Simulation summary

With HSE, we obtain for Zr on Al's site next to a vacancy of N in wurtzite AlN in P63mc (charge +1, spin 1/2, about Cs symmetry, nucleus: N with 4 Al at 1.90 to 1.96 Å and 1 Zr at 2.79 Å, 2.79 Å from the atom with the most spin) a smallest-magnitude principal value of the ¹⁴N hyperfine tensor of 14.7 MHz, a ¹⁴N HFC principal value Aii (second largest in magnitude) of 15.0 MHz, an A(¹⁴N) principal value (largest in magnitude) of 21.5 MHz and a core polarisation term of the ¹⁴N isotropic HFCC of -1.71 MHz.